Simulation summary

C21H19P (P1) by r²SCAN+rVV10 shifted to the HSE06 gap => refractive index at 589 nm (at 19° from b) 1.83, refractive index at 589 nm (at 20° from a) 1.89, refractive index at 589 nm (at 36° from c) 2.09
Ag2PtIn (P4/mmm) by r²SCAN => mean Bader basin volume (Ag) 16.5 Å³, mean Bader basin volume (Pt) 20.9 Å³, mean Bader basin volume (In) 15.8 Å³